Simulation summary

Q: What does DFT (r2SCAN) give for Ge at the Σ3 (112)[1-10] symmetric tilt grain boundary in bcc W (substituting for W 1.4 Å from the boundary plane, one solute atom per 0.74 nm²) (remark: this method missed its lab check)?
A: The solute segregation energy, referenced to a substitutional site in bulk W (negative values favour segregation) is -0.51 eV.